First-principles data

formula; symmetry; system; theory; remark; result; measured
tetragonal Cs4RbAgO2Te; P4/mmm, #123; -; GGA-PBEsol; doubtful; "mean electronic relative permittivity 3.742; long-wavelength refractive index (mean over directions) 1.934"; -
tetragonal AcAgOSe; P4/nmm, #129; biaxially strained by +1.5% in the (110) plane, cell otherwise fixed; GGA-PBEsol; doubtful; "mean electronic relative permittivity 7.507; long-wavelength refractive index (mean over directions) 2.740"; -
tetragonal Rb2SF4Cl2; I4/m, #87; -; PBEsol+D3(BJ); -; "mean electronic relative permittivity 2.555; long-wavelength refractive index (mean over directions) 1.598; birefringence (extraordinary less ordinary index) 0.259"; -
tetragonal BeZn4S5; I-4m2, #119; -; r²SCAN+D3(BJ); -; "mean electronic relative permittivity 5.339; long-wavelength refractive index (mean over directions) 2.311; birefringence (extraordinary less ordinary index) 0.014"; -
monoclinic BaAg2SiS2Te2; C2, #5; biaxially strained by +2.4% in the (001) plane, cell otherwise fixed; GGA-PBEsol; doubtful; "mean electronic relative permittivity 8.208; long-wavelength refractive index (mean over directions) 2.865"; -
Cs2Bi2O5; P1; -; r²SCAN; -; "mean electronic relative permittivity 3.661; long-wavelength refractive index (mean over directions) 1.913"; -
ZnCd3S3Se; P3m1; at 1 GPa; SG4; doubtful; "mean electronic relative permittivity 6.613; long-wavelength refractive index (mean over directions) 2.571"; -
monoclinic LaNbS4; P2/c, #13; -; r²SCAN+D3(BJ); -; "mean electronic relative permittivity 8.958; long-wavelength refractive index (mean over directions) 2.993"; -
rhombohedral Sr3Lu4O9; R3, #146; -; r²SCAN; -; "mean electronic relative permittivity 3.730; long-wavelength refractive index (mean over directions) 1.931; birefringence (extraordinary less ordinary index) 0.029"; -
monoclinic Ba2SrLa3N3O3; Cm, #8; -; r²SCAN; -; "mean electronic relative permittivity 5.721; long-wavelength refractive index (mean over directions) 2.392"; -
triclinic Zn2SeSF2; P1, #1; -; GGA-PBEsol; -; "mean electronic relative permittivity 3.824; long-wavelength refractive index (mean over directions) 1.955"; -
KRb3Zn2Se4; Cm; -; GGA-PBEsol; -; "mean electronic relative permittivity 4.386; long-wavelength refractive index (mean over directions) 2.094"; -
cubic NaSrBi; F-43m, #216; -; GGA-PBEsol; doubtful; "mean electronic relative permittivity 7.911; mean lattice thermal conductivity at 300 K 2.663 W/(m K); mean lattice thermal conductivity at 300 K with a single isotope of each element 2.665 W/(m K); long-wavelength refractive index (mean over directions) 2.813"; -
orthorhombic Cu2ZnI2Cl2; Cmm2, #35; -; GGA-PBEsol; -; "mean electronic relative permittivity 5.044; long-wavelength refractive index (mean over directions) 2.246"; -
wolframite InTaO4; P2/c, #13; -; N12; -; "mean electronic relative permittivity 4.720; long-wavelength refractive index (mean over directions) 2.172"; -
geikielite (MgTiO3); R-3, #148; uniaxial [1-100] strain of -3.6%; r²SCAN+D3(BJ); -; "mean electronic relative permittivity 4.374; long-wavelength refractive index (mean over directions) 2.091"; unstrained MgTiO3 (geikielite (hexagonal), R-3): refractive index = 2.19 (mean index)